Cd4AgCu7 (Amm2) was studied in PBE, where its average bond length from Ag to its 6 closest atoms equals 2.621 Å. Au2Ag3Eu (Cmmm) was studied in PBEsol, where its average bond length from Ag to its 6 closest atoms equals 2.784 Å.